Calculated properties

Calculations on an O atom (neighbours Zn at 1.83 Å (which has 3 O), Ga at 1.85 Å (4 O), Zn at 1.95 Å (5 O); 3.48 Å from the defect) at an O vacancy (charge +2; the missing O was bonded to 1 Ga and 2 Zn; nearest metals Zn at 2.4 Å, Zn at 2.5 Å, Ga at 3.0 Å, Zn at 3.6 Å and Zn at 3.6 Å) in amorphous indium gallium zinc oxide with an atomic ratio of In:Ga:Zn = 1:1:2 (1 eV smearing, energy calibration from the experimental ZnO peak position) with r2SCAN with a full core hole (remark: not checked against measurements; a learned potential made the glass) yield a peak cross-section of the O K-edge absorption (1st of 3 peaks) of 0.93 Mb, a peak cross-section of the O K-edge absorption (2nd of 3 peaks) of 0.91 Mb and a peak cross-section of the O K-edge absorption (3rd of 3 peaks) of 0.45 Mb. With PBEsol, we obtain for zb-Ga$_{0.75}$Sc$_{0.25}$N:Y with Y on 16.7% of cation sites (zero external stress, random alloy modelled by one Ga$_{28}$Sc$_{12}$Y$_{8}$N$_{48}$ SQS) (remark: not checked against measurements) an energy relative to the wurtzite phase of 72.5 meV per formula unit. Calculations on TiI₄ on an a-HfO₂ surface with an OH density of 6.7 nm⁻² (associative (non-dissociative) adsorption at 0.84 nm⁻²) with r2SCAN+rVV10 (remark: one small patch, and a learned potential made the glass) yield a shortest bond from adsorbate I to surface Hf of 3.31 Å, a shortest bond from adsorbate Ti to surface O of 2.03 Å, a shortest hydrogen bond (O-H···I, from the surface's H to the acceptor) of 2.65 Å and a largest change in I-Ti bond length on adsorption of 0.284 Å. With RPBE//r2SCAN+rVV10, we obtain for the reaction Hf* + F* + SiH4(g) → HfH* + SiH3F(g) at the added Hf atom (originally bonded to 6 F) on HfF4(100) with one added HfF4 unit (1.52 nm² cell) (remark: not checked against measurements) a reaction energy of the ligand's uptake of 1.37 eV. Calculations on the reaction CH3C(CH3)N* → CH3C(CH2)N* + H* on Mo(110) with optB88-vdW//rev-vdW-DF2 (remark: the same calculation in rev-vdW-DF2 missed its lab check) yield an activation barrier from the adsorbed reactant of 0.62 eV. Calculations on a Ga atom (bonded to 5 O; 3.73 Å from the defect) at an O vacancy holding one H (charge +1; as H on metal; the missing O was bonded to 3 In; nearest metals In at 2.1 Å, In at 2.2 Å, In at 2.4 Å, In at 3.1 Å and In at 3.2 Å) in amorphous In-Ga-Zn oxide (In:Ga:Zn = 4:2:3) with LAK on r2SCAN geometries (remark: such values missed their lab check; a learned potential made the glass) yield a quadrupole coupling C_Q of ⁷¹Ga of -12.5 MHz. With RPBE//rev-vdW-DF2, we obtain for the CCHCHCHCH ring adsorbed on Al/Ir-terminated IrAl(110) (remark: the same calculation in rev-vdW-DF2 missed its lab check) a formation energy (against CH4(g) and H2(g)) of 7.21 eV. Calculations on a freestanding 0.67-nm-thick (111)-oriented thin film of iridium (Ir) (Fm-3m) (3 atomic layers thick, top surface covered by an ordered nitrogen overlayer at 7.8 atoms nm⁻², T = 300 K, current ∥ [1-21]) with PBEsol on rescaled r2SCAN geometries (remark: not checked against measurements) yield a ballistic conductance per width (Fermi level shifted by -0.2 eV) of 12.5 G₀/nm, a ballistic conductance per width (Fermi level shifted by -0.1 eV) of 12.1 G₀/nm, a ballistic conductance per width (Fermi level shifted by +0.1 eV) of 11.2 G₀/nm and a ballistic conductance per width (Fermi level shifted by +0.2 eV) of 10.8 G₀/nm.